DFT results

triclinic C₈H₉NOS in P1̄, #2, at 1.5 GPa by GAM -> calculated smallest direct gap 3.323 eV
CaRuO4 in I41/amd by DFT-HSE06 -> calculated smallest direct gap 2.554 eV, highest spin moment of any atom 1.115 μB, median of the optical transition energies 7.704 eV